crystal	system	theory	remark	migration energy barrier in the [001] direction [eV]	migration energy barrier in the [1-20] direction [eV]	minimum migration barrier over directions, relative to the bulk value [eV]	migration barrier in the easiest direction minus the bulk's, plus the segregation energy [eV]
diffusion of the pair of substitutional As and a vacancy on Si sites along the Σ5 (210)[001] symmetric tilt grain boundary in diamond-cubic Si	charge 0	DFT (PBEsol)	not checked against measurements	1.49	1.49	0.52	-0.46